First-principles data

At the HSE06 level, the manganese aluminum silicide MnAlSi (Fdd2, No. 43) (remark: without spin-orbit coupling) shows a minimum direct CB1–CB2 splitting near the CBM (HSE06, up to 5 eV) of 0.79 eV.

According to HSE06, MnSiB (I4mm, No. 107) has a minimum direct CB1–CB2 splitting near the CBM (HSE06, up to 5 eV) of 1.08 eV.

At the HSE06 level, the bismuth titanium oxide Bi4Ti3O12 (I-43d, No. 220) (carriers: electrons) shows a minimum direct CB1–CB2 splitting near the CBM (HSE06, up to 5 eV) of 0.03 eV.

According to HSE06, orthorhombic GeTe (carriers: electrons) has a minimum direct CB1–CB2 splitting near the CBM (HSE06, up to 5 eV) of 0.00 eV.

At the HSE06 level, the beryllium aluminum tin phosphide BeAlSnP3 (Imm2, No. 44) shows a minimum direct CB1–CB2 splitting near the CBM (HSE06, up to 5 eV) of 0.26 eV.

According to HSE06, BeGaAsTe (P3m1, No. 156) (carriers: electrons) has a minimum direct CB1–CB2 splitting near the CBM (HSE06, up to 5 eV) of 0.59 eV.

At the HSE06 level, the mercury telluride HgTe (Pnma, No. 62) (carriers: electrons) shows a minimum direct CB1–CB2 splitting near the CBM (HSE06, up to 5 eV) of 0.03 eV.

According to HSE06, Cu2ZrTe2Se (C2/m, No. 12) has a minimum direct CB1–CB2 splitting near the CBM (HSE06, up to 5 eV) of 0.47 eV.

According to HSE06, In2TeS5 (Pnma, No. 62) (carriers: electrons) has a minimum direct CB1–CB2 splitting near the CBM (HSE06, up to 5 eV) of 0.00 eV and a HSE06 limited electron DOS mass of 0.70 m_0.

At the HSE06 level, GaGeSe (P3m1, No. 156) shows a minimum direct CB1–CB2 splitting near the CBM (HSE06, up to 5 eV) of 1.05 eV and an in-plane averaged me* (HSE06) of 0.13 m_0.

According to HSE06, Sb4TeS5 (Pmn2_1, No. 31) (carriers: electrons) has a minimum direct CB1–CB2 splitting near the CBM (HSE06, up to 5 eV) of 0.00 eV and a HSE06 limited electron DOS mass of 0.98 m_0.

At the HSE06 level, TiSeS2 (P2_1/m, No. 11) (carriers: electrons) shows a minimum direct CB1–CB2 splitting near the CBM (HSE06, up to 5 eV) of 0.31 eV and a HSE06 limited electron DOS mass of 0.78 m_0.

According to HSE06, ZnSb2O4 (C2/m, No. 12) has a minimum direct CB1–CB2 splitting near the CBM (HSE06, up to 5 eV) of 0.37 eV and a HSE06 limited electron DOS mass of 0.96 m_0.

According to HSE06, ZnGa3ON3 (P3m1) has a minimum direct CB1–CB2 splitting near the CBM (HSE06, up to 5 eV) of 2.31 eV.

According to HSE06, spinel ZnGa2O4 (Fd-3m, No. 227) has a minimum direct CB1–CB2 splitting near the CBM (HSE06, up to 5 eV) of 3.56 eV.

At the HSE06 level, Ga7AsN8 (Cm, No. 8) (carriers: electrons) shows a minimum direct CB1–CB2 splitting near the CBM (HSE06, up to 5 eV) of 0.14 eV and a HSE06 limited electron DOS mass of 0.56 m_0.

At the HSE06 level, InGePS (P6_3mc, No. 186) shows a minimum direct CB1–CB2 splitting near the CBM (HSE06, up to 5 eV) of 0.00 eV and a HSE06 limited electron DOS mass of 0.73 m_0.

According to HSE06, the zirconium niobium telluride Zr2NbTe7 (I4/mmm, No. 139) (carriers: electrons) has a minimum direct CB1–CB2 splitting near the CBM (HSE06, up to 5 eV) of 0.64 eV and a HSE06 limited electron DOS mass of 0.39 m_0.

At the HSE06 level, Ba2Ge2Te5 (Pna2_1, No. 33) shows a minimum direct CB1–CB2 splitting near the CBM (HSE06, up to 5 eV) of 0.01 eV.

At the HSE06 level, Hg3TeI4 (Cc, No. 9) shows a minimum direct CB1–CB2 splitting near the CBM (HSE06, up to 5 eV) of 0.21 eV and an average effective mass of the heavier carrier (HSE06) of 1.14 m_0.

According to HSE06, SrHfSnS4 (Pnma) (carriers: electrons) has a minimum direct CB1–CB2 splitting near the CBM (HSE06, up to 5 eV) of 0.00 eV and a HSE06 limited electron DOS mass of 1.02 m_0.

According to HSE06, HgGa2Si6Se2 (P-3m1, No. 164) has a minimum direct CB1–CB2 splitting near the CBM (HSE06, up to 5 eV) of 0.02 eV and a HSE06 limited electron DOS mass of 1.75 m_0.

At the HSE06 level, half-Heusler NbIrGe shows a minimum direct CB1–CB2 splitting near the CBM (HSE06, up to 5 eV) of 1.12 eV.

At the HSE06 level, MgSb2I2 (R-3m) shows a minimum direct CB1–CB2 splitting near the CBM (HSE06, up to 5 eV) of 0.46 eV.